Simulation summary

low-density amorphous structure of InGaZnO4 at 4.75 grams per cubic centimetre, Zn atom (with a share of the trapped electrons; neighbours O at 1.91 Å; nearest metal Zn at 2.35 Å; 4.54 Å from the defect) at an O vacancy holding one H (charge -1; as H on metal; the missing O was bonded to 1 In, 2 Ga and 1 Zn; nearest metals Ga at 1.9 Å, Ga at 2.2 Å, In at 2.3 Å, Ga at 2.9 Å and Zn at 3.0 Å) / HSE06 ΔSCF on r²SCAN geometries (remark: not checked against measurements; a learned potential made the glass; metals trap two of the electrons, and in HSE06 such forms are almost never as stable as charge +1; without the cell's charged background, about 0.2 eV higher per unit of positive charge) / core-level Zn 2p binding-energy shift (relative to its element's mean in the defect-free film): 0.41 eV